Computed values

the gas-phase reaction La(tBu)3 → La(tBu)2 + tBu | PBE0-D3(BJ) | La-C distance to the leaving ligand in the reactant: 2.463 Å | total Wiberg-Mayer bond order to the leaving ligand: 0.72 | relaxed force constant of the bond that breaks: 126 N/m | Bader charge on the leaving ligand in the reactant: -0.59 e | electronic dissociation energy to unrelaxed fragments: 263 kJ/mol